DFT results

Bi2Pd2Sr (P21/m, no. 11), geometry optimized at the r²SCAN level, axis convention b < a < c | r2SCAN + SOC (remark: without dispersion, so weakly bound layers or chains may lie too far apart) | resistivity times electron mean free path (same λ for all states, from the directional mean of the conductivity) 23.3 ×10⁻¹⁶ Ω m²
pristine RuAl (110) facet, F atom (bonded to Si) of intact adsorbed SiF4, surface coverage 1.00 nm⁻² | r2SCAN ΔSCF on r2SCAN+rVV10 geometries (remark: not checked against measurements; partly dissociated, with a bond stretched by over 18%; at best metastable, as a reacted form is lower) | ΔE_B(F 1s) relative to Si-bonded F in SiF4 gas with the surface's pre-adsorption work function added -4.27 eV | initial-state contribution to the F 1s core-level shift relative to F bonded to Si in gas-phase SiF4, with the work function of the adsorbate-free surface added -1.60 eV | final-state component ΔE_final of the F 1s shift from F bonded to Si in SiF4 gas, after addition of the work function of the surface without adsorbate -2.67 eV
the gas-phase ion-pair formation e⁻ + GaCl2(OPh) → GaCl2⁻ + OPh⁺ + e⁻ | ωB97M-V//ωB97X-D3(BJ) (remark: not checked against measurements) | minimum energy thermochemically required for the reaction at 0 K 8.32 eV
amorphous SiO2 surface at a coverage of 4.1 OH per nm², Xe atom (in FXe; bonded to F, and to O of the surface) of reacted XeF2 (split into FXe (on O) and F (on Si)), surface coverage 0.69 nm⁻² | PBEsol ΔSCF on r2SCAN+rVV10 geometries (remark: its lab check passed, but had no case like this; one small patch, and a learned potential made the glass; the surface is metastable, as it has a lower form; other products may be lower; less sure, as electrons probably drifted into a level that the hole pulls down) | BE(Xe 3d5/2) relative to E_vac of the surface prior to adsorption (single-line experimental calibration) 678.06 eV
amorphous indium gallium zinc oxide with an atomic ratio of In:Ga:Zn = 1:1:4, O atom (bonded to 4 Zn; to 1 In and 3 Zn without the defect; 2.30 Å from the defect) at interstitial H (charge -1; as a hydroxyl; nearest metals Zn at 2.5 Å, Zn at 2.6 Å, In at 2.7 Å, In at 2.8 Å and Zn at 2.9 Å) | HSE06 on r2SCAN geometries (remark: such values missed their lab check; a learned potential made the glass; it may ionize in a larger cell; metals trap two of the electrons, and in HSE06 such forms are almost never as stable as charge +1) | ¹⁷O quadrupole coupling constant (C_Q) 3.49 MHz
an isolated pair of neutral Te and Xe atoms, lowest electronic state found, positive if the Xe end is positive | scalar-relativistic r2SCAN | dipole moment at a separation of 2.4 Å 3.55 D | dipole moment at a separation of 2.6 Å 3.47 D | dipole moment at a separation of 2.8 Å 3.28 D | dipole moment at a separation of 3 Å 1.59 D | dipole moment at a separation of 3.25 Å 1.17 D | dipole moment at a separation of 3.5 Å 0.80 D
formation of the CF3CFCF2CF2CF3⁺/F⁻ ion pair (cation rearranged) in electron collisions with free C5F12 molecules, parent molecule: perfluoropentane | r2SCAN-D4//ωB97X-D3(BJ) (remark: not checked against measurements) | minimum energy thermochemically required for the reaction at 0 K 10.71 eV
ordinary Zn–O bond in the vicinity of the interface of amorphous Al2O3 on amorphous InGaZn4O7, 0.1 Å into the amorphous InGaZn4O7 from interface 2, total charge 0, reaction: Zn-O + H2 → Zn-H + H-O | RPBE + transition-state theory with a kT/h prefactor (remark: one path at one site in one model; not checked against measurements) | log10 of the ZPE-corrected forward rate constant in s⁻¹ at 125 °C 1.9 | log10 of the ZPE-corrected forward rate constant in s⁻¹ at 400 °C 6.6 | log10 k_r (s⁻¹, ZPE-corrected, T = 125 °C) 2.5 | log10 k_r (s⁻¹, ZPE-corrected, T = 400 °C) 7.0